* Ca3Ga3Si2TaO14 (P321), N substituting for O (next to 1 Ga and 1 Si), 1 in 28: HSE06 theoretical energy of the lowest unoccupied state relative to the highest occupied state 3.027 eV, net magnetic moment of the simulation cell (spin only) 1 μ_B, largest local magnetic moment (spin contribution) 0.613 μ_B